First-principles data

Formula, Case, Method, Remark, Result
"bare Ge(111), with adatoms and rest atoms (2×2)", "etch step SF4(g) → F (on 1 Ge) + SF3 (on 1 Ge) (SF4 breaking its S-F bond), cell area 1.66 nm²", transition-state theory on HSE06-D3(BJ)//r2SCAN+rVV10, not checked against measurements, log10 of the rate of passage through the TS in s⁻¹ per free site from the gas-phase reactant at 1 Torr and 25 °C 4.1; log10 of the rate of passage through the TS in s⁻¹ per free site from the gas-phase reactant at 1 Torr and 250 °C 2.9; log10 of the rate of passage through the TS in s⁻¹ per free site from the gas-phase reactant at 1 Torr and 600 °C 2.4; common logarithm of the rate coefficient in s⁻¹ for crossing the barrier from the adsorbed state at 25 °C 9.9; common logarithm of the rate coefficient in s⁻¹ for crossing the barrier from the adsorbed state at 250 °C 10.9; common logarithm of the rate coefficient in s⁻¹ for crossing the barrier from the adsorbed state at 600 °C 11.5
α-cristobalite SiO2(101) with 4.9 single silanols per nm², "reaction O-WF5* + H2 → O-WHF4* + HF (co-reactant's ligand exchange; following O-H* + WF6 → O-WF5* + HF; the grafted W is bonded to one O of the surface), 1.63 nm² cell", transition-state theory on ωB97M-V//r2SCAN+rVV10, r2SCAN+rVV10 missed its lab check on barriers, "log rate (base 10, s⁻¹ per free site) with the gas at 1 Torr as the initial state, at 100 °C -20.6; log rate (base 10, s⁻¹ per free site) with the gas at 1 Torr as the initial state, at 200 °C -15.5; log rate (base 10, s⁻¹ per free site) with the gas at 1 Torr as the initial state, at 300 °C -12.2; log rate (base 10, s⁻¹ per free site) with the gas at 1 Torr as the initial state, at 400 °C -9.9"